Calculated properties

| Formula | Case | Method | Remark | Result |
|---|---|---|---|---|
| amorphous In-Zn-O with In:Zn = 1:3 | hydroxyl's O at interstitial H (charge +1) | r2SCAN with a full core hole | such values missed their lab check; a learned potential made the glass; some sites include a lasting rearrangement of the glass | normalized first moment of the O K-edge XAS (528 to 548 eV, 1 eV broadening, aligned to the measured ZnO peak), averaged across the 6 sites with bonds to 2 In and 1 Zn 539.39 eV; normalized first moment of the O K-edge XAS (528 to 548 eV, 1 eV broadening, aligned to the measured ZnO peak), averaged across the 4 sites with bonds to 1 In and 1 Zn 539.48 eV; normalized first moment of the O K-edge XAS (528 to 548 eV, 1 eV broadening, aligned to the measured ZnO peak), averaged across the 8 sites with bonds to 1 In and 2 Zn 539.30 eV; mean O K-edge centroid energy for O bonded to 3 Zn (12 sites, 528–548 eV window, 1 eV broadening, calibrated against the experimental ZnO peak) 539.53 eV; avg. O K-edge XAS ΔE_onset (31 sites, ref. same atom without defect) 1.72 eV; defect-induced shift of the O K-edge XAS onset for the same atom (lowest of 31 sites) 1.10 eV |
| amorphous In-Zn-O with In:Zn = 5:1 | random O atom, free of defects | r2SCAN with a full core hole | such values missed their lab check; a learned potential made the glass | normalized first moment of the O K-edge XAS (528 to 548 eV, 1 eV broadening, aligned to the measured ZnO peak), averaged across the 3 sites with bonds to 2 In and 2 Zn 538.36 eV; mean O K-edge centroid energy for O bonded to 3 In (17 sites, 528–548 eV window, 1 eV broadening, calibrated against the experimental ZnO peak) 538.26 eV; normalized first moment of the O K-edge XAS (528 to 548 eV, 1 eV broadening, aligned to the measured ZnO peak), averaged across the 16 sites with bonds to 3 In and 1 Zn 538.32 eV; mean O K-edge centroid energy for O bonded to 4 In (18 sites, 528–548 eV window, 1 eV broadening, calibrated against the experimental ZnO peak) 538.20 eV |
| In-Ga-Zn oxide (amorphous, 2:1:3 metal atomic ratio) | random O atom, free of defects | r2SCAN with half a core hole | such values missed their lab check; a learned potential made the glass | 5-site mean of the normalised first moment M1/M0 of the O K-edge XAS for absorbers bonded to 2 In, 1 Ga and 1 Zn (528–548 eV integration window, 1 eV broadening, calibrated against the measured ZnO peak) 538.92 eV; normalized first moment of the O K-edge XAS (528 to 548 eV, 1 eV broadening, aligned to the measured ZnO peak), averaged across the 8 sites with bonds to 2 In and 2 Zn 538.50 eV; normalized first moment of the O K-edge XAS (528 to 548 eV, 1 eV broadening, aligned to the measured ZnO peak), averaged across the 6 sites with bonds to 3 In and 1 Zn 538.41 eV; 4-site mean of the normalised first moment M1/M0 of the O K-edge XAS for absorbers bonded to 1 In, 1 Ga and 1 Zn (528–548 eV integration window, 1 eV broadening, calibrated against the measured ZnO peak) 538.63 eV; 11-site mean of the normalised first moment M1/M0 of the O K-edge XAS for absorbers bonded to 1 In, 1 Ga and 2 Zn (528–548 eV integration window, 1 eV broadening, calibrated against the measured ZnO peak) 538.77 eV; normalized first moment of the O K-edge XAS (528 to 548 eV, 1 eV broadening, aligned to the measured ZnO peak), averaged across the 4 sites with bonds to 1 In and 3 Zn 538.84 eV |
| amorphous In-Zn-O with In:Zn = 1:1 | hydroxyl's O at interstitial H (charge +1) | r2SCAN with half a core hole | such values missed their lab check; a learned potential made the glass; some sites aren't minima in HSE06; some sites include a lasting rearrangement of the glass | normalized first moment of the O K-edge XAS (528 to 548 eV, 1 eV broadening, aligned to the measured ZnO peak), averaged across the 9 sites with bonds to 2 In and 1 Zn 539.88 eV; mean O K-edge centroid energy for O bonded to 3 In (8 sites, 528–548 eV window, 1 eV broadening, calibrated against the experimental ZnO peak) 539.82 eV; normalized first moment of the O K-edge XAS (528 to 548 eV, 1 eV broadening, aligned to the measured ZnO peak), averaged across the 6 sites with bonds to 1 In and 2 Zn 540.05 eV; mean O K-edge centroid energy for O bonded to 3 Zn (4 sites, 528–548 eV window, 1 eV broadening, calibrated against the experimental ZnO peak) 540.04 eV; avg. O K-edge XAS ΔE_onset (28 sites, ref. same atom without defect) 2.00 eV; defect-induced shift of the O K-edge XAS onset for the same atom (lowest of 28 sites) 1.00 eV |